* Cr$_{5}$S$_{2}$Se$_{6}$ (P$\bar{3}$m1, trigonal): r2SCAN meta-GGA 3d-projected local density of states at the Fermi level per eV per chromium atom 0.20, 4p-projected local density of states at the Fermi level per eV per selenium atom 0.28, 3p-projected local density of states at the Fermi level per eV per sulfur atom 0.42
* Au$_{5}$Pd$_{4}$Pt (P$\bar{1}$, triclinic): r2SCAN meta-GGA 4d-projected local density of states at the Fermi level per eV per palladium atom 0.86, 5d-projected local density of states at the Fermi level per eV per platinum atom 1.03, 5d-projected local density of states at the Fermi level per eV per gold atom 0.14
* HfMg$_{2}$Ti (R3m, rhombohedral): r2SCAN meta-GGA 5d-projected local density of states at the Fermi level per eV per hafnium atom 0.56, 3d-projected local density of states at the Fermi level per eV per titanium atom 0.83
* LaScCu3 (Cmcm): r2SCAN meta-GGA 5d-projected local density of states at the Fermi level per eV per lanthanum atom 1.09, 4f-projected local density of states at the Fermi level per eV per lanthanum atom 0.13, 3d-projected local density of states at the Fermi level per eV per scandium atom 1.53, 3d-projected local density of states at the Fermi level per eV per copper atom 0.082
* AsPtS (P2$_{1}$3, cubic): r2SCAN meta-GGA 5d-projected local density of states at the Fermi level per eV per platinum atom 0.68, 4s-projected local density of states at the Fermi level per eV per arsenic atom 0.15, 4p-projected local density of states at the Fermi level per eV per arsenic atom 0.22, 3p-projected local density of states at the Fermi level per eV per sulfur atom 0.45
* ZrTiZnN (Cmcm): r2SCAN meta-GGA 4d-projected local density of states at the Fermi level per eV per zirconium atom 0.94, 3d-projected local density of states at the Fermi level per eV per titanium atom 0.77, 3d-projected local density of states at the Fermi level per eV per zinc atom 0.023, 2p-projected local density of states at the Fermi level per eV per nitrogen atom 0.055
* CaIrRh (Imma, orthorhombic): r2SCAN meta-GGA 3d-projected local density of states at the Fermi level per eV per calcium atom 0.087, 4d-projected local density of states at the Fermi level per eV per rhodium atom 1.13, 5d-projected local density of states at the Fermi level per eV per iridium atom 1.14
* Ge$_{2}$IrNi$_{9}$ (P4/mmm, tetragonal): r2SCAN meta-GGA 3d-projected local density of states at the Fermi level per eV per nickel atom 0.92, 5d-projected local density of states at the Fermi level per eV per iridium atom 1.08, 4s-projected local density of states at the Fermi level per eV per germanium atom 0.041, 4p-projected local density of states at the Fermi level per eV per germanium atom 0.20
* CaY4In5 (P4/mmm): r2SCAN meta-GGA 3d-projected local density of states at the Fermi level per eV per calcium atom 0.45, 4d-projected local density of states at the Fermi level per eV per yttrium atom 0.81, 5s-projected local density of states at the Fermi level per eV per indium atom 0.053, 5p-projected local density of states at the Fermi level per eV per indium atom 0.25
* YbOsO3 (Cmcm): r2SCAN meta-GGA 5d-projected local density of states at the Fermi level per eV per ytterbium atom 0.024, 4f-projected local density of states at the Fermi level per eV per ytterbium atom 3.77, 5d-projected local density of states at the Fermi level per eV per osmium atom 0.88, 2p-projected local density of states at the Fermi level per eV per oxygen atom 0.10
* GaNi$_{12}$Ti$_{3}$ (P$\bar{6}$m2, hexagonal): r2SCAN meta-GGA 3d-projected local density of states at the Fermi level per eV per titanium atom 0.080, 3d-projected local density of states at the Fermi level per eV per nickel atom 0.63, 4s-projected local density of states at the Fermi level per eV per gallium atom 0.010, 4p-projected local density of states at the Fermi level per eV per gallium atom 0.052
* BiPd$_{4}$Sr (F$\bar{4}$3m, cubic): r2SCAN meta-GGA 4d-projected local density of states at the Fermi level per eV per strontium atom 0.32, 4d-projected local density of states at the Fermi level per eV per palladium atom 0.89, 6s-projected local density of states at the Fermi level per eV per bismuth atom 0.036, 6p-projected local density of states at the Fermi level per eV per bismuth atom 1.17
* Ag$_{2}$Mg (I4/mmm, tetragonal): r2SCAN meta-GGA 4d-projected local density of states at the Fermi level per eV per silver atom 0.029
* Mg$_{2}$Pt$_{3}$Y$_{3}$ (P6$_{3}$/mcm, hexagonal): r2SCAN meta-GGA 4d-projected local density of states at the Fermi level per eV per yttrium atom 0.98, 5d-projected local density of states at the Fermi level per eV per platinum atom 0.14
* CaY2Mg3 (P4/mmm): r2SCAN meta-GGA 3d-projected local density of states at the Fermi level per eV per calcium atom 0.73, 4d-projected local density of states at the Fermi level per eV per yttrium atom 1.49
* RhS$_{4}$ (P2$_{1}$/c, monoclinic): r²SCAN+rVV10 4d-projected local density of states at the Fermi level per eV per rhodium atom 0.48, 3p-projected local density of states at the Fermi level per eV per sulfur atom 0.56
* GaIr$_{3}$Si$_{4}$Y$_{2}$ (P$\bar{4}$m2, tetragonal): r2SCAN meta-GGA 4d-projected local density of states at the Fermi level per eV per yttrium atom 0.58, 5d-projected local density of states at the Fermi level per eV per iridium atom 0.45, 4s-projected local density of states at the Fermi level per eV per gallium atom 0.045, 4p-projected local density of states at the Fermi level per eV per gallium atom 0.24, 3p-projected local density of states at the Fermi level per eV per silicon atom 0.28
* CuIrS$_{4}$ (P2$_{1}$/c, monoclinic): r2SCAN meta-GGA 3d-projected local density of states at the Fermi level per eV per copper atom 0.12, 5d-projected local density of states at the Fermi level per eV per iridium atom 0.26, 3p-projected local density of states at the Fermi level per eV per sulfur atom 0.17
* Co$_{4}$TiZn$_{3}$ (I4/mmm, tetragonal): r2SCAN meta-GGA 3d-projected local density of states at the Fermi level per eV per titanium atom 0.37, 3d-projected local density of states at the Fermi level per eV per cobalt atom 0.68, 3d-projected local density of states at the Fermi level per eV per zinc atom 0.025
* CFe$_{2}$MgRu (P4/mmm, tetragonal): r2SCAN meta-GGA 3d-projected local density of states at the Fermi level per eV per iron atom 0.49, 4d-projected local density of states at the Fermi level per eV per ruthenium atom 0.37, 2p-projected local density of states at the Fermi level per eV per carbon atom 0.075
* Fe$_{4}$ZnZr$_{5}$ (P4/mmm, tetragonal): r2SCAN meta-GGA 4d-projected local density of states at the Fermi level per eV per zirconium atom 0.54, 3d-projected local density of states at the Fermi level per eV per iron atom 0.46, 3d-projected local density of states at the Fermi level per eV per zinc atom 0.020
* In$_{3}$SrZn (I4mm, tetragonal): r2SCAN meta-GGA 4d-projected local density of states at the Fermi level per eV per strontium atom 0.24, 3d-projected local density of states at the Fermi level per eV per zinc atom 0.006, 5s-projected local density of states at the Fermi level per eV per indium atom 0.044, 5p-projected local density of states at the Fermi level per eV per indium atom 0.23
* Ir$_{2}$MoSi$_{3}$ (Pmc2$_{1}$, orthorhombic): r2SCAN meta-GGA 4d-projected local density of states at the Fermi level per eV per molybdenum atom 1.26, 5d-projected local density of states at the Fermi level per eV per iridium atom 0.98, 3p-projected local density of states at the Fermi level per eV per silicon atom 0.26
* Cu$_{8}$Ga$_{2}$Mn (C2/m, monoclinic): r2SCAN meta-GGA 3d-projected local density of states at the Fermi level per eV per manganese atom 0.33, 3d-projected local density of states at the Fermi level per eV per copper atom 0.084, 4s-projected local density of states at the Fermi level per eV per gallium atom 0.073, 4p-projected local density of states at the Fermi level per eV per gallium atom 0.37